RhPt (P2/m) by PBEsol → density 17.31 g/cm³, energy above competing phases 44 meV/atom, states at Fermi level 1.70 per eV per atom
SeSiTe (C2/m) by r2SCAN+rVV10 with independent particles and HSE06's gap → spread of the onset of absorption between polarisations 0.23 eV, electronic permittivity by independent particles 6.43, limiting solar efficiency of a film 500 nm thick 13.1 %, absorption coefficient at 589 nm 0.53 per μm
CuFe3 (Fm-3m) by revTPSS → largest atomic moment 2.64 μB, magnetisation 1.95 T, size of the spin polarisation at Fermi level 45 %, lead of parallel spins over the best other order 75 meV per magnetic atom
Ba3Hf2O7 (I4/mmm) by r²SCAN → shear modulus 75 GPa, Young's modulus 189 GPa
Ba4Ga2H2Li2P4S2Sr (Imm2) by r²SCAN → volume 21.9 Å³/atom
Cu2GaTe4Zn (I-42m), spin-orbit: if heavy by the Boltzmann equation for a metal (on r2SCAN's electron-phonon coupling, with PBEsol's spin-orbit correction) → phonon-limited resistivity at 300 K in r2SCAN, with any correction for spin-orbit coupling 37.68 μΩ cm, phonon-limited resistivity at 300 K along the best direction in r2SCAN, with any correction for spin-orbit coupling 36.16 μΩ cm, ratio of the highest to the lowest resistivity by direction in r2SCAN, with any correction for spin-orbit coupling 1.14, mean free path of electrons at 300 K in r2SCAN, with any correction for spin-orbit coupling 8.7 nm, Drude lifetime of the electrons at 300 K 16.9 fs, resistivity at 300 K of a square wire 8 nm wide in r2SCAN, with any correction for spin-orbit coupling 59.2 μΩ cm
H2SSiTh2 (P-3m1), temperature: 300 by Boltzmann equation in r2SCAN → mean lattice thermal conductivity in r2SCAN at 300 K 13.2 W/(m K), lattice thermal conductivity in its worst direction at 300 K by the Boltzmann equation in r2SCAN 9.41 W/(m K), ratio of the best direction's lattice thermal conductivity to the worst's at 300 K by the Boltzmann equation in r2SCAN 1.60, mean width of the phonons, as a share of their frequency, at 300 K by the Boltzmann equation in r2SCAN 0.75 %, share of the lattice thermal conductivity that is tunnelling between modes at 300 K by the Boltzmann equation in r2SCAN 0.34 %
LiTi6C5O2 (R-3m) by r²SCAN → bulk modulus 208 GPa
BaHg5 (10-10) (P6/mmm) by r²SCAN → work function 3.78 eV
calcite-type BGaO3 by r²SCAN → density 4.96 g/cm³, energy above competing phases -29 meV/atom, cohesive energy 5.82 eV/atom
Cu3Ga2O6V (P63/mcm) by r2SCAN+U → magnetic moment 0.00 μB/atom
Be4PdPt (Pmn21), spin-orbit: if heavy by Ziman's formula (on r2SCAN's electron-phonon coupling, with PBEsol's spin-orbit correction) → rise of the phonon-limited resistivity with temperature at 300 K 0.412 % per K
Tl2S (P-3m1), (0001) surface by r2SCAN+rVV10 → surface energy 0.18 J/m2
AsCsIn2Sb (Pmmn) by r2SCAN+rVV10 → shear modulus 11 GPa, Young's modulus 30 GPa
zinc-blende MnTe by r²SCAN → largest atomic moment 4.36 μB, magnetisation 0.00 T, lead of parallel spins over the best other order -100 meV per magnetic atom [measured: MnTe (NiAs type, P63/mmc): ordered moment 5 μB (for Mn)]
chalcopyrite Ga0.5Al0.5N by r²SCAN → magnetic moment 0.00 μB/atom
AlB2CoO6 (10-1) (P21/c), non-spin-polarized by r²SCAN → surface energy 1.86 J/m2
Be6C4Sc (R-3m) by r²SCAN → resistivity at 300 K of a square wire 8 nm wide in r2SCAN 28.2 μΩ cm
NdOs3IrSb12 (R-3), (02-21) surface by r²SCAN → surface energy 0.98 J/m2
AsCsSn (P63mc), temperature: 600, bands: hse06, carriers: holes, doping: 19 by derived from strained cells' stresses (r2SCAN) → speed of longitudinal sound 3.1 km/s
IO4Y3 (P4/mmm) by r²SCAN → formation energy -3.42 eV/atom
Cu2Te4TlV (Cc), temperature: 600, bands: hse06, carriers: holes, doping: 19 by strained cells' levels (r2SCAN, without spin-orbit coupling) → holes' deformation potential 1.3 eV
CNaNb2O2 (P63/mmc) by r²SCAN → bulk modulus 166 GPa
F2O7Te2V2 (P-1) by r2SCAN+U+rVV10 → shear modulus 38 GPa, Young's modulus 91 GPa
Bi5Nd10O11 (I4/m) by r2SCAN+rVV10 → volume 22.0 Å³/atom
CSi (301) (Pnnm) by r²SCAN → surface energy 2.68 J/m2 [measured: CSi (phase not stated): mean surface energy 2.8 J/m² (ceramic)]
C2MoTi (31-1) (C2/m) by r²SCAN → work function 3.89 eV
AlF7Mg2 (P-1) by a fit to the RPA's screening (on r2SCAN's bands) → inverse range of the screening 1.50 Å⁻¹
B5W3 (P-62m) by r²SCAN → bulk modulus 345 GPa
GaK3O3 (P63/m) by HSE06 → highest vibration at Γ, without the longitudinal shift, in HSE06 681 cm⁻¹, strength of the strongest infrared line in HSE06 883 km/mol per formula unit, strength per volume of all the infrared lines in HSE06 14.84 km/mol per Å³, share of the strongest infrared line in the strength of all, in HSE06 41 %, frequency of the strongest infrared line in HSE06 678 cm⁻¹
As4Ba2CeTh (Imma), temperature: 600, bands: hse06, carriers: holes, doping: 19 by r2SCAN's bands fitted to HSE06's (with spin-orbit coupling) → band gap of the bands used, in HSE06 with spin-orbit coupling 0.64 eV
InNOZn (Pca21) by r2SCAN+rVV10 → formation energy -0.88 eV/atom